Calculations on SrCa2PbTeSe3 [Pm] with HSE06 hybrid DFT yield a theoretical VBM–CBM gap of 2.82 eV.
With HSE06 hybrid DFT, we obtain for YScO2S [P4mm] a theoretical min. direct gap of 4.490 eV.